Computed values

gaseous ZnMe(O2CH), name: (formato)(methyl)zinc
functional: G0W0@ωB97X-D3(BJ)//ωB97X-D3(BJ)
IE of occupied level 1, numbered from the top with degenerate levels merged: 10.6 eV

gaseous Mo(NH2), name: amidomolybdenum
functional: G0W0@ωB97X-D3(BJ)//ωB97X-D3(BJ)
remark: not checked against measurements; a structure keeps a stray imaginary mode
IE of occupied level 1, numbered from the top with degenerate levels merged: 6.8 eV
IE of occupied level 2, numbered from the top with degenerate levels merged: 7.4 eV
IE of occupied level 3, numbered from the top with degenerate levels merged: 8.3 eV
IE of occupied level 4, numbered from the top with degenerate levels merged: 9.0 eV
IE of occupied level 5, numbered from the top with degenerate levels merged: 10.1 eV
IE of occupied level 6, numbered from the top with degenerate levels merged: 12.3 eV

gaseous ZnH(iPr), name: hydrido(isopropyl)zinc
functional: G0W0@ωB97X-D3(BJ)//ωB97X-D3(BJ)
IE of occupied level 1, numbered from the top with degenerate levels merged: 9.1 eV

gaseous GaCl3(C2H4), name: trichloro(ethylene)gallium
functional: G0W0@ωB97X-D3(BJ)//ωB97X-D3(BJ)
IE of occupied level 1, numbered from the top with degenerate levels merged: 11.4 eV

gaseous ZnMe2(py), name: dimethyl(pyridine)zinc
functional: G0W0@ωB97X-D3(BJ)//ωB97X-D3(BJ)
IE of occupied level 1, numbered from the top with degenerate levels merged: 8.6 eV

gaseous AsF2Cl, name: chlorodifluoroarsine
functional: G0W0@ωB97X-D3(BJ)//ωB97X-D3(BJ)
IE of occupied level 1, numbered from the top with degenerate levels merged: 11.9 eV
IE of occupied level 2, numbered from the top with degenerate levels merged: 12.6 eV
IE of occupied level 3, numbered from the top with degenerate levels merged: 12.8 eV
IE of occupied level 4, numbered from the top with degenerate levels merged: 15.1 eV
IE of occupied level 5, numbered from the top with degenerate levels merged: 15.2 eV
IE of occupied level 6, numbered from the top with degenerate levels merged: 15.7 eV

gaseous ZrCl4, name: zirconium tetrachloride
functional: G0W0@ωB97X-D3(BJ)//ωB97X-D3(BJ)
remark: not checked against measurements
IE of occupied level 1, numbered from the top with degenerate levels merged: 12.1 eV
IE of occupied level 2, numbered from the top with degenerate levels merged: 12.8 eV
IE of occupied level 3, numbered from the top with degenerate levels merged: 13.3 eV
IE of occupied level 4, numbered from the top with degenerate levels merged: 13.6 eV
IE of occupied level 5, numbered from the top with degenerate levels merged: 13.8 eV
IE of occupied level 6, numbered from the top with degenerate levels merged: 24.8 eV

gaseous SiCl(OMe)2, name: chlorodimethoxosilicon
functional: G0W0@ωB97X-D3(BJ)//ωB97X-D3(BJ)
remark: not checked against measurements
IE of occupied level 1, numbered from the top with degenerate levels merged: 8.5 eV
IE of occupied level 2, numbered from the top with degenerate levels merged: 11.3 eV
IE of occupied level 3, numbered from the top with degenerate levels merged: 11.7 eV
IE of occupied level 4, numbered from the top with degenerate levels merged: 11.9 eV
IE of occupied level 5, numbered from the top with degenerate levels merged: 12.1 eV
IE of occupied level 6, numbered from the top with degenerate levels merged: 12.5 eV

gaseous ReI2, name: rhenium diiodide
functional: G0W0@ωB97X-D3(BJ)//ωB97X-D3(BJ)
remark: not checked against measurements
IE of occupied level 1, numbered from the top with degenerate levels merged: 8.7 eV
IE of occupied level 2, numbered from the top with degenerate levels merged: 9.8 eV
IE of occupied level 3, numbered from the top with degenerate levels merged: 10.2 eV
IE of occupied level 4, numbered from the top with degenerate levels merged: 10.3 eV
IE of occupied level 5, numbered from the top with degenerate levels merged: 10.5 eV
IE of occupied level 6, numbered from the top with degenerate levels merged: 10.7 eV

gaseous Mo(CO)5(PMe3), name: pentacarbonyl(trimethylphosphine)molybdenum
functional: G0W0@ωB97X-D3(BJ)//ωB97X-D3(BJ)
remark: not checked against measurements
IE of occupied level 1, numbered from the top with degenerate levels merged: 7.5 eV
IE of occupied level 2, numbered from the top with degenerate levels merged: 7.8 eV
IE of occupied level 3, numbered from the top with degenerate levels merged: 10.1 eV
IE of occupied level 4, numbered from the top with degenerate levels merged: 12.5 eV
IE of occupied level 5, numbered from the top with degenerate levels merged: 13.3 eV
IE of occupied level 6, numbered from the top with degenerate levels merged: 14.1 eV

gaseous GeF(NH2)2, name: diamidofluorogermanium
functional: G0W0@ωB97X-D3(BJ)//ωB97X-D3(BJ)
remark: not checked against measurements
IE of occupied level 1, numbered from the top with degenerate levels merged: 8.8 eV
IE of occupied level 2, numbered from the top with degenerate levels merged: 10.6 eV
IE of occupied level 3, numbered from the top with degenerate levels merged: 10.7 eV
IE of occupied level 4, numbered from the top with degenerate levels merged: 11.5 eV
IE of occupied level 5, numbered from the top with degenerate levels merged: 13.4 eV
IE of occupied level 6, numbered from the top with degenerate levels merged: 14.2 eV

gaseous LaCl2(NEt2), name: dichloro(diethylamido)lanthanum
functional: G0W0@ωB97X-D3(BJ)//ωB97X-D3(BJ)
remark: not checked against measurements
IE of occupied level 1, numbered from the top with degenerate levels merged: 8.5 eV
IE of occupied level 2, numbered from the top with degenerate levels merged: 10.2 eV
IE of occupied level 3, numbered from the top with degenerate levels merged: 10.8 eV
IE of occupied level 4, numbered from the top with degenerate levels merged: 11.1 eV
IE of occupied level 5, numbered from the top with degenerate levels merged: 11.2 eV
IE of occupied level 6, numbered from the top with degenerate levels merged: 11.2 eV